First-principles data

With rev-vdW-DF2, we obtain for the band of the O-H stretch of OH bonded to La (one mode per cell) at the reacting site after the step La-O-H* + HfCl4 → La-O-HfCl3* + HCl (earlier: LaCp3 binds at O-H and loses Cp as CpH, then H2O replaces the grafted group's Cp with OH, releasing CpH (twice)) on (101)-oriented alpha-cristobalite SiO2 with 4.9 Q3 Si-OH surface sites per nm² (1.6 nm² cell) (remark: such values missed their lab check in r2SCAN+rVV10; the product may have lower forms) a harmonic frequency of 3732 cm-1.